Calculated properties

Compound, Functional, E_f (relative to the atom in c-Si) [eV], Reaction energy ΔE for the diffusion step [eV]
"Si⁰–Si²⁺–O pathway for silicon migration (entry 46, Si–Si distance of 2.34 Å and Si–O–Si angle of 150°) in model B of the interface between (001) silicon and SiO2 at +7.0% strain", PET-MAD (a learned potential), 3.07, 0.168